DFT results

When chalcopyrite zinc silicon arsenide is calculated with DFT (r2SCAN), the occupied As 4p band centre relative to the VBM is -3.13 eV.

When Cs1 Mo1 Rb1 Se4 (P2₁/m, monoclinic) is calculated with r2SCAN+rVV10, the occupied Se 4p band centre relative to the VBM is -1.76 eV.

When Li1 Ni1 Pa1 Se3 (P2₁/m, monoclinic) is calculated with DFT (r2SCAN), the occupied Se 4p band centre relative to the VBM is -3.36 eV.

We ran r2SCAN+U on Cl6 Mg1 Tl2 V1 (P2₁/c, monoclinic) and found that its occupied Cl 3p band centre relative to the VBM is -3.32 eV.

When Al2TeS4 (I4/m) is calculated with DFT (r2SCAN), the occupied S 3p band centre relative to the VBM is -3.03 eV.

When Cl2 I4 K2 Np1 (C2/m, monoclinic) is calculated with r2SCAN+U, the occupied I 5p band centre relative to the VBM is -1.18 eV, the n(Cl 3p) per atom summed over filled states is 5.4 and the occupied Cl 3p band centre relative to the VBM is -2.46 eV.

When K2CdZr3S8 (R3m) is calculated with r2SCAN+rVV10, the occupied S 3p band centre relative to the VBM is -2.11 eV.

We ran r2SCAN+rVV10 on Rb3Ca2NpS6 (C2/m) and found that its occupied S 3p band centre relative to the VBM is -1.62 eV.